We ran LDA on wurtzite GaN alloyed with Sr and Si at 25% and 25% of the cation sites, respectively (stress-free, one quasi-random Ga24Sr12Si12N48 cell, single domain) (remark: not checked against measurements) and found that its piezoelectric coefficient e31 is -0.34 C/m², its piezoelectric coefficient e15 is -0.27 C/m² and its clamped-film piezoelectric coefficient e31,f is -0.56 C/m².
When polar orthorhombic (Pca21) Hf0.5Zr0.5O2 with Tm on 12.5% of the cation sites and compensating vacancies on 3.12% of the O sites (stress-free, one quasi-random Hf14Zr14Tm4O62 cell, single domain, axis 1 the long one and 3 along the polarization as counted from fluorite) is calculated with HSE06 (remark: not checked against measurements), the piezoelectric coefficient e31 is -0.13 C/m², the piezoelectric coefficient e32 is -0.97 C/m², the piezoelectric coefficient e15 is 0.17 C/m² and the piezoelectric coefficient e24 is 0.66 C/m².
When polar orthorhombic (Pca21) HfO2 with Ba on 6.25% of the cation sites and compensating vacancies on 3.12% of the O sites ((111) film at +2% biaxial strain, one quasi-random Hf30Ba2O62 cell, single domain, axis 1 the long one and 3 along the polarization as counted from fluorite) is calculated with PBEsol (remark: not checked against measurements; the polar phase is strongly distorted), the piezoelectric coefficient e31 is -2.06 C/m², the piezoelectric coefficient e32 is -2.78 C/m², the piezoelectric coefficient e15 is -0.33 C/m² and the piezoelectric coefficient e24 is 0.44 C/m².